Simulation summary

## ordered Hf$_{0.5}$Ti$_{0.5}$VO$_{4}$ (space group Imm2)
LAK results
remark: doubtful: it includes the strain energy of another functional's geometry
ΔE$_{f}$: -3.11 eV/atom

## HfSnS$_{2}$Se$_{2}$, two-dimensional crystal
DFT (LDA) results
remark: doubtful: it includes the strain energy of another functional's geometry
ΔE$_{f}$: -0.84 eV/atom

## Ni$_{2}$PdRu$_{2}$Si$_{10}$ (space group R3m)
SCAN results
remark: doubtful: it includes the strain energy of another functional's geometry
ΔE$_{f}$: -0.33 eV/atom

## Ga$_{2}$Cs$_{2}$Br$_{3}$F$_{3}$ (space group R3m)
WC results
remark: doubtful: it includes the strain energy of another functional's geometry
ΔE$_{f}$: -1.96 eV/atom

## lanthanum titanium trioxide (space group P$\bar{3}$m1)
MACE-MPA-0+D3(BJ) (machine-learned potential) results
ΔE$_{f}$: -3.12 eV/atom

## NiCo$_{2}$B (space group Pnma)
DFT-PBE results
ΔE$_{f}$: -0.19 eV/atom

## ordered In$_{0.8}$Al$_{0.2}$P$_{0.4}$Sb$_{0.6}$ (space group Imm2)
DFT (r2SCAN) results
ΔE$_{f}$: -0.27 eV/atom

## SiGeCO6 (space group P2)
DFT-PBE results
ΔE$_{f}$: -1.67 eV/atom

## InNbTiC (space group P6$_{3}$mc)
DFT-PBE results
ΔE$_{f}$: -0.62 eV/atom

## Al$_{3}$B$_{3}$N$_{4}$P$_{2}$ (space group Amm2)
r2SCAN+D3(BJ) results
remark: doubtful: it includes the strain energy of another functional's geometry
ΔE$_{f}$: -0.34 eV/atom

## TlSbVO$_{4}$ (space group P4$_{3}$22)
PBE+U results
ΔE$_{f}$: -1.68 eV/atom

## hafnium germanate (space group P$\bar{4}$2$_{1}$m)
WC results
remark: doubtful: it includes the strain energy of another functional's geometry
ΔE$_{f}$: -2.56 eV/atom

## platinum dibismuthide (space group P$\bar{3}$m1), initialized in the C2/m phase
DFT (r2SCAN) results
remark: doubtful: it includes the strain energy of another functional's geometry
ΔE$_{f}$: -0.22 eV/atom

## ordered Na$_{0.5}$Li$_{0.5}$V$_{2}$O$_{4}$ (space group P$\bar{1}$)
PBE+U results
ΔE$_{f}$: -2.45 eV/atom

## TiCoAgAl (space group P4mm)
DFT-PBE results
ΔE$_{f}$: -0.25 eV/atom

## rock-salt tin antimonide
DFT (LDA) results
remark: doubtful: it includes the strain energy of another functional's geometry
ΔE$_{f}$: -0.03 eV/atom